Simulation summary

Zn substituting for Cu in amorphous Cu₅₀Zr₅₀, arithmetic mean over sites
functional: PBEsol on r2SCAN geometries
remark: not checked against measurements; a learned potential made the glass; only 1 site gave a value; sites were chosen for an easy hop of the host's atom
E_bind to an adjacent Cu vacancy (> 0 for attraction): -0.01 eV